{"compound": "Ir2Te3", "space_group": "Pbcn, #60", "method": "DFT (LDA)", "remark": "doubtful: it includes the strain energy of another functional's geometry", "E_f [eV atom⁻¹]": 0.0}
{"compound": "CoC4N2H8O4", "space_group": "C2/m, #12", "system": "neutral native H interstitial, calculated in a cell of 38 atoms", "method": "HSE06+D3(BJ)", "remark": "doubtful", "theoretical maximum gap around the Fermi energy [eV]": 2.576}
{"compound": "Ir8Ni3", "space_group": "C2/m, #12", "system": "(0 0 1) surface plane, film 9.3 angstroms in thickness", "method": "MS0", "remark": "doubtful: it includes the strain energy of another functional's geometry", "γ_surf [J/m²]": 3.8}
{"compound": "FeAsTe", "space_group": "P2_1/c, #14", "system": "(1 1 0) surface plane, film 8.2 angstroms in thickness", "method": "WC", "net magnetization [μB/atom]": 0.6}
{"compound": "Ru2CoCu", "space_group": "P-6m2, #187", "method": "PET-OMat-S (machine-learned potential)", "E_f [eV atom⁻¹]": 0.2}
{"compound": "Sr2MgAu4Ge3", "space_group": "P-4m2, #115", "system": "neutral interstitial O atom, 30-atom supercell, elemental reference states", "method": "DFT-r2SCAN", "E_f [eV]": -2.9}
{"compound": "TaVSi", "space_group": "Pnma, #62", "system": "(0 0 1) surface plane, film 11.8 angstroms in thickness", "method": "DFT (LDA)", "remark": "doubtful: it includes the strain energy of another functional's geometry", "γ_surf [J/m²]": 3.3}
{"compound": "Ir4Rh6Ni3Pt", "space_group": "P1", "method": "HISS", "atomic volume [Å3/atom]": 13}
{"compound": "La2AgZn3Ga4", "space_group": "P-4m2, #115", "method": "DFT-r2SCAN", "a [Å]": 4.343, "cell parameter along the c axis [Å]": 10.56}
{"compound": "In3B2PAs4", "space_group": "Imm2, #44", "system": "(1 0 0) surface plane, film 3.8 angstroms in thickness", "method": "mBEEF", "theoretical Eg [eV]": 0.5}
{"compound": "Hf2CSi", "space_group": "P6_3/mmc, #194", "method": "PET-OMat-S (machine-learned potential)", "atomic volume [Å3/atom]": 16}
{"compound": "Sc3Pd4Ag", "space_group": "R-3m, #166", "system": "Ni replacing Pd (next to 3 Ag, 6 Pd and 5 Sc), site fraction 1/16", "method": "DFT-PBEsol", "density of states N(E) averaged over approximately EF ± 0.4 eV [states/eV per atom]": 0.598}